Calculated properties

Compound  Space group  Functional  Maximum local moment m_max [Bohr magnetons]  μ_0M_s [T]  Lowest energy among non-FM spin configurations, referenced to FM [meV per magnetic atom]
TiWO4  P2/m  r²SCAN+U  0.86  0.00  -90